First-principles data

At the GGA-PBEsol level, the (010) face of ordered Sn0.5Ge0.5Se0.5Te0.5 in Cm (film thickness 10.4 Å) shows an electron affinity of 4.11 eV.
At the MS2 level, a freestanding sheet of r-boron nitride in R3m (4-layer) (remark: doubtful) shows an electron affinity of 1.41 eV. In the lab, BN (cubic, F-43m) shows an electron affinity of -0.3 eV.
At the optB86b-vdW level, a freestanding sheet of WSSe in R3m (layer count 1) (remark: doubtful) shows an electron affinity of 3.43 eV.
According to GGA-PBEsol, the (11-20) surface of InAlAsSb in R3m (3.9 Å film) has an electron affinity of 3.99 eV.
According to GGA-PBE, the (100) face of Sc5InN6 in C2/m (film thickness 14.3 Å) has an electron affinity of 2.89 eV.
At the HSE06@PBE level, a sheet of W2Se3S in Cm (1 layer) shows an electron affinity of 3.17 eV.
According to r²SCAN, the (001) face of open-framework silicon (Si24) (H-capped slab of thickness 6.3 Å) has an electron affinity of 3.69 eV.
According to HSE06@PBE, the (010) face of calcium plumbate in Pbam (film thickness 4.9 Å) has an electron affinity of 2.94 eV.
According to GGA-PBE, the (010) face of sinoite (disilicon dinitride oxide) (film thickness 5.5 Å) has an electron affinity of 3.75 eV.
At the r²SCAN+D3(BJ)-ATM level, the (11-20) face of lanthanum yttrium oxide in P-3m1 (film thickness 3.8 Å) shows an electron affinity of 1.24 eV.
According to GGA-PBE, the (001) face of Al2SiO5 in Cmcm (film thickness 9.1 Å) has an electron affinity of 2.93 eV.
At the r²SCAN level, the (110) surface of SnSeS in Imma (13.5 Å film) shows an electron affinity of 5.28 eV.
According to HSE06, the (11-20) face of GaVC2 in P63mc (film thickness 8.3 Å) has an electron affinity of 3.80 eV.
At the PBE+D3 level, the (10-10) surface of Mg2CdO3 in P-3m1 (5.4 Å film) shows an electron affinity of 2.73 eV.
According to GGA-PBE, the (010) face of Ga2AlAs3 in Imm2 (film thickness 18.3 Å) has an electron affinity of 4.12 eV.
At the LAK level, the (100) surface of InGaAs2 in Pmn21 (8.3 Å film) shows an electron affinity of 3.68 eV.